First-principles data

According to PBEsol, NaAgLiRhH6 (P3m1) (remark: doubtful: the cell and its end members may not have kept one structure) has an enthalpy of mixing ΔH$_{mix}$ from the P$\bar{3}$m1 end members Na$_2$LiRhH$_6$ and Ag$_2$LiRhH$_6$ of 9.937 meV/atom.